r2SCAN+SOC gives the neutral Ru$_\text{Ag}$ defect in tetragonal TiRuAgAl [I$\bar{4}$m2] (36 atoms/cell) a density of states within about 0.4 eV of the Fermi energy of 0.507 states/eV per atom. PBEsol gives the W$_\text{Hf}$ defect in monoclinic HfTi$_{5}$N$_{5}$ [C2/m] (1 of 4 replaced) a density of states within about 0.4 eV of the Fermi energy of 0.472 states/eV per atom. r2SCAN+SOC gives a neutral Ge vacancy in Ti6Ge2Si [P31m] (54-atom cell) a density of states within about 0.4 eV of the Fermi energy of 0.711 states/eV per atom. r2SCAN gives a neutral Hf vacancy (14-fold site) in Hf2Pd2Cu2InGa [P-4m2] (32-atom cell) a density of states within about 0.4 eV of the Fermi energy of 0.406 states/eV per atom. r2SCAN predicts that a neutral Fe-on-Ti antisite (site 2 of 2) in Ti3FePd12 [P-6m2] (48-atom cell) has a density of states within about 0.4 eV of the Fermi energy of 0.492 states/eV per atom, a spin polarisation near the Fermi level of -9.77 %, a total spin magnetic moment of the cell of 18.38 μ_B and a max. atomic spin moment m$_{s}$ of 3.686 μ_B. PBEsol gives the Mn$_\text{Ag}$ defect in tetragonal AgGa$_{2}$Se$_{4}$ [P$\bar{4}$2m] (1 of 4 replaced) a density of states within about 0.4 eV of the Fermi energy of 0.370 states/eV per atom, a spin polarisation near the Fermi level of 19.73 %, a total spin magnetic moment of the cell of 3.692 μ_B and a max. atomic spin moment m$_{s}$ of 3.791 μ_B. PBEsol gives the neutral N$_\text{i}$ defect in tetragonal LaPd$_{8}$Ni$_{4}$ [I4/mmm] (26 atoms/cell) (remark: doubtful: it relaxed to a cell whose proportions differ from the given one's by over 8%) a density of states within about 0.4 eV of the Fermi energy of 1.237 states/eV per atom, a spin polarisation near the Fermi level of -24.61 %, a total spin magnetic moment of the cell of 5.156 μ_B and a max. atomic spin moment m$_{s}$ of 0.649 μ_B. PBEsol gives orthorhombic CaCu$_{2}$O$_{3}$ [Pmmn] a density of states within about 0.4 eV of the Fermi energy of 0.278 states/eV per atom. PBEsol gives hexagonal SrRuGe$_{3}$ [P6$_{3}$/mmc] a density of states within about 0.4 eV of the Fermi energy of 0.398 states/eV per atom, a Hill shear modulus of 61.48 GPa, a Young's modulus (Voigt–Reuss–Hill average) of 153.6 GPa, an elastic constant C$_{11}$ of 190.2 GPa, an elastic constant C$_{12}$ of 81.70 GPa and an elastic constant C$_{13}$ of 45.91 GPa. r2SCAN gives CsCl-type PdAl a density of states within about 0.4 eV of the Fermi energy of 0.325 states/eV per atom. SOGGA11 predicts that monoclinic In$_{4}$N$_{2}$PAs [Cm] has a density of states within about 0.4 eV of the Fermi energy of 0.103 states/eV per atom. BEEF-vdW gives the neutral Vac$_\text{Co}$ defect in hexagonal CoFe [P$\bar{6}$m2] (36 atoms/cell) a density of states within about 0.4 eV of the Fermi energy of 1.284 states/eV per atom, a spin polarisation near the Fermi level of -62.65 %, a total spin magnetic moment of the cell of 74.8 μ_B and a max. atomic spin moment m$_{s}$ of 2.558 μ_B. PBEsol predicts that La2Pd3AuSb4 [C222] has a density of states within about 0.4 eV of the Fermi energy of 0.378 states/eV per atom. r2SCAN predicts that Nb substituting for Ta in theta-TaN [P-6m2] (5.56% Nb) has a density of states within about 0.4 eV of the Fermi energy of 0.040 states/eV per atom. optB88-vdW gives the neutral Vac$_\text{Lu}$ defect in trigonal LuRhSn [P31m] (27 atoms/cell) a density of states within about 0.4 eV of the Fermi energy of 0.573 states/eV per atom. HSE06 gives trigonal In$_{8}$N$_{5}$As$_{3}$ [P3m1] a density of states within about 0.4 eV of the Fermi energy of 0.064 states/eV per atom.